Simulation summary

crystal	space group	system	functional	remark	result
MgN6	Fddd, no. 70	-	DFT-PBEsol	doubtful: it relaxed to a cell whose proportions differ from the given one's by over 8%	CBM effective mass 3.01 mₑ
Mn3GaVSe8	R3m, no. 160	Vac_Se⁰ (next to 3 Mn), 26-atom cell, from the pure elements	DFT-PBEsol	doubtful	E_form 2.02 eV
TaWMo2	P4/mmm, no. 123	-	DFT-PBEsol	-	Θ_D (elastic) 387.3 K
CaRuIrSi2	I-4m2, no. 119	(1 0 0) face, 8.2 Å film	HSE12s	doubtful: it includes the strain energy of another functional's geometry	γ_surf 2.13 J/m^2
BaRh2Zn2	I4/mmm, no. 139	Cs_Ba, 1 in 5	r2SCAN+SOC	doubtful: it includes the strain energy of another functional's geometry	substitutional energy 2.44 eV
Y2AuSi2	P4/mbm, no. 127	(1 0 0) face, 6.8 Å film	DFT-HSE06	doubtful	density of states N(E) averaged over approximately E_F ± 0.2 eV 0.354 states/eV per atom
Ti4RuAg	P4/mmm	(110) surface, 8.5 Å film	DFT-PBEsol	-	density of states N(E) averaged over approximately E_F ± 0.2 eV 1.154 states/eV per atom
W3Pt	Pm-3n	-	DFT-PBEsol	-	E_f -0.01 eV/atom
ordered InGa0.5Al0.5Se3	C2/c, no. 15	(0 1 0) face, 8.2 Å film	HSEsol	-	VBM depth below vacuum 6.29 eV
Hf6TiN7	R-3	-	DFT-r2SCAN	doubtful	density of states N(E) averaged over approximately E_F ± 0.4 eV 0.336 states/eV per atom
TeAsCl	P3m1, no. 156	atomically thin sheet, 2 layers	LDA+SOC	doubtful	electron affinity 3.97 eV
GaIn5P3Sb3	Pmm2, no. 25	-	DFT-PBEsol	-	E_f -0.12 eV/atom
MnCo	P-3m1, no. 164	(10-10) face, 6.3 Å film	DFT-PBEsol	doubtful	E_vac − E_F 4.79 eV
Ni3Cu2	R-3m, no. 166	(10-11) face, 6.4 Å film	optB88-vdW	-	E_vac − E_F 4.73 eV
MgYAuCu	-	(110) film, about 7 Å thick, with Pd for the outermost Au	DFT-PBEsol	doubtful	E_vac − E_F 3.39 eV
Pb2SnS3	Pmmn	(100) surface, 12.4 Å film	DFT-r2SCAN	-	electron affinity 3.36 eV